(101)-oriented alpha-cristobalite SiO<sub>2</sub> with a silanol number of 4.9 OH/nm2 (all single silanols), reaction O-InMe2* + H2Se → O-InMe(SeH)* + CH4 (co-reactant's ligand exchange; following O-H* + InMe3 → O-InMe2* + CH4; the grafted In is bonded to one O and one OH of the surface), slab area 1.63 nm² per cell by transition-state theory on HSE06-D3(BJ)//r²SCAN+rVV10 with a CCSD(T) cluster correction (remark: r2SCAN+rVV10 missed its lab check on barriers) => log_10 r for barrier crossing from the gas phase (r in s⁻¹ per unoccupied site, p = 1 Torr, T = 100 °C) -5.0, log_10 r for barrier crossing from the gas phase (r in s⁻¹ per unoccupied site, p = 1 Torr, T = 200 °C) -3.5, log_10 r for barrier crossing from the gas phase (r in s⁻¹ per unoccupied site, p = 1 Torr, T = 300 °C) -2.6, log_10 r for barrier crossing from the gas phase (r in s⁻¹ per unoccupied site, p = 1 Torr, T = 400 °C) -1.9, log10 surface reaction rate constant (s⁻¹, from the adsorbed state, 100 °C) -0.8, log10 surface reaction rate constant (s⁻¹, from the adsorbed state, 200 °C) 1.7
Ge(111) with a monolayer of H (one on each outermost Ge atom), etch step (*Ge)3GeCl + HCl(g) → (*Ge)2GeCl2 + *GeH (HCl breaking the Ge-Ge back bond), supercell cross-section 1.25 nm² by transition-state theory on HSE06-D3(BJ)//r²SCAN+rVV10 with a ωB97M-V cluster correction (remark: r2SCAN+rVV10 missed its lab check on barriers) => common logarithm of the rate in s⁻¹ per empty site for crossing the barrier from the gas at 1 Torr and 25 °C -31.5, common logarithm of the rate in s⁻¹ per empty site for crossing the barrier from the gas at 1 Torr and 250 °C -16.7, common logarithm of the rate in s⁻¹ per empty site for crossing the barrier from the gas at 1 Torr and 600 °C -8.7, log10 of the elementary-step rate constant in s⁻¹ from the adsorbed state at T = 25 °C -25.5, log10 of the elementary-step rate constant in s⁻¹ from the adsorbed state at T = 250 °C -9.4